monoclinic NbYbSr2O6 (001) in P2_1/c / r2SCAN+rVV10 / surface energy: 1.36 J/m^2
orthorhombic Mg5Y2Ca in Cmmm / r²SCAN / volume: 27.2 Å³/atom
orthorhombic ZnGeN2 in Pna21, (010) surface / r2SCAN+rVV10 / electron affinity Eea calculated with a semilocal XC functional: 4.03 eV / ionization potential (semilocal DFT): 6.33 eV
hexagonal V2Ti3Ge3 (10-11) in P6_3/mcm / r²SCAN / surface energy: 2.20 J/m^2
orthorhombic GaZr4C2 in Cmcm / PBEsol / calculated bandgap energy: 0.00 eV
rhombohedral BeCd4Te5 (11-20) in R3m / r²SCAN / VBM depth below vacuum: 5.54 eV
Ag16Zn8CrSn7Te8S24 in Cm, (001) surface / r2SCAN+rVV10 / surface energy: 0.58 J/m^2
Hf5CSb3 in P63/mcm, (10-10) surface / r²SCAN / surface energy: 1.09 J/m^2
tetragonal Ga3Nb5 (411) in I4/mcm / r²SCAN / work function: 4.15 eV
monoclinic Ga2Mn3O8 in C2/m / r²SCAN / formation enthalpy: -2.05 eV per atom
Th2PdZn16 in R3m, (11-20) surface / r²SCAN / surface energy: 1.36 J/m^2
monoclinic dibarium titanate (Ba2TiO4) in P2_1/c / r²SCAN / theoretical density: 5.16 g/cm^3 / E_hull (compound itself excluded from the hull): -21 meV per atom / cohesive energy: 6.16 eV per atom; vs observed: density = 5.3 g/cm³ (pycnometric)
monoclinic PbK2Te2 in P2_1/c / HSE06 / calculated bandgap energy: 1.69 eV
cubic InAg2Mg (110) in Fm-3m / RPBE / energy of nitrogen adsorption with the revised Perdew–Burke–Ernzerhof (RPBE) functional: 1.46 eV
orthorhombic IrNi3Y4 in Pmm2 / r²SCAN / net magnetization: 0.00 μB per atom
cubic Tc2MoTi (111) in Fm-3m / r2SCAN+rVV10 / surface energy: 3.58 J/m^2
NaCu15Mo8O32 in C2 / r2SCANh / formation enthalpy: -1.41 eV per atom
tetragonal InBi2O4F in P4/mmm / r²SCAN / net magnetization: 0.00 μB per atom
rhombohedral ZrMnO3 (10-14) in R-3 / r²SCAN / surface energy: 0.92 J/m^2
orthorhombic NbGe (011) in Immm / r²SCAN / surface energy: 1.53 J/m^2
monoclinic SnCaSiO5 in C2/c / G0W0 from r2SCAN / quasi-particle gap from single-shot GW: 6.34 eV
hexagonal PtKAs in P6_3/mmc / r²SCAN / compression modulus: 54 GPa
Cu2ZnO4 in I41/amd / HSE06 / calculated direct band gap: 2.40 eV
orthorhombic CoMgSm in Cmcm / r²SCAN (remark: 4f moments left out) / maximum on-site magnetic moment: 1.54 μB / spontaneous magnetization: 0.00 T / magnitude of the spin polarization at the Fermi level: 0.00 % / lowest energy among non-FM spin configurations, referenced to FM: -33 meV per magnetic atom